Simulation summary

In2GaAl3N6 (P3m1, no. 156); LDA; electron effective mass: 0.17 m_e
CdAl2S4 (Fd-3m, no. 227), lattice fixed to that of ZnAl2S4; WC; electron effective mass: 0.45 m_e
Ba2ZrTiO6 (Pmm2, no. 25), -0.75% [001] uniaxial strain; PBEsol; electron effective mass: 1.42 m_e
Cu3SbS4 (I-43m, no. 217), lattice fixed to that of Na3SbS4; rSCAN (remark: doubtful: the gap is so narrow that the bands may be inverted); electron effective mass: 0.17 m_e
Ge5SiN8 (I-4, no. 82); GLLB-SC; electron effective mass: 0.26 m_e
tetragonal Ruddlesden-Popper Sr3Hf2O7, +1.6% equibiaxial strain in (001), other strain components zero; PBE; electron effective mass: 0.53 m_e
ScGaN2 (P3m1, no. 156), (11-20)-plane biaxial strain: +1%; GLLB-SC; electron effective mass: 0.23 m_e
In3GaSe3S (P3m1, no. 156), (0001)-plane biaxial strain: +1.5%; r2SCAN+rVV10; electron effective mass: 0.11 m_e
PbGeO2 (P4/nmm); rVV10; electron effective mass: 0.33 m_e
Sr2ZrTiO6 (Pmna, no. 53); vdW-DF2 (remark: doubtful); electron effective mass: 0.87 m_e
Sc2InGaO6 (P-6m2); rSCAN; electron effective mass: 0.41 m_e
BaSr2Zr3O9 (P4/mmm, no. 123); mBJ; electron effective mass: 0.60 m_e
GeSi2N4 (Cc, no. 9); GFN1-xTB (tight binding); electron effective mass: 0.70 m_e
RbLiGe2Cl6 (P4/mmm, no. 123), pressure: 3 GPa; PBE; electron effective mass: 0.08 m_e
W3MoO12 (Pmm2, no. 25); PBEsol (remark: doubtful); electron effective mass: 0.23 m_e
W2Mo2S5Se3 (Pm, no. 6), +2.4% [100] uniaxial strain; PBE+D3(BJ) (remark: doubtful); electron effective mass: 0.62 m_e